Calculated properties

compound & system & method & remark & result \\
\hline
amorphous SiO₂ surface bearing 4.1 OH groups per nm² & reaction O-H* + Si(nPr)(OMe)3 → O-Si(nPr)(OMe)2* + MeOH (Si(nPr)(OMe)3 = trimethoxy(propyl)silane), 1.45 nm² supercell, gas pressure 10 Pa & transition-state theory on rev-vdW-DF2//r2SCAN+rVV10 & this method missed its lab check on sticking probabilities; one patch of a glass that a learned potential made; the slab has a lower form & Arrhenius activation energy of the reaction from the adsorbed state at 250 °C 1.25 eV; lg(k/s⁻¹) for the reaction starting from the adsorbed state, 250 °C -0.1; log10 of the backward rate constant (s⁻¹) at 250 °C 1.4; log10 γ (γ = reaction probability per collision) at 250 °C -8.6 \\
isolated neutral Fe–Tc diatomic system & lowest potential curve found, separated-atom asymptote set to zero & scalar-relativistic MP2 & not checked against measurements; less sure, as one determinant describes the pair poorly & pair interaction energy at an interatomic distance of 2 Å -0.090 eV \\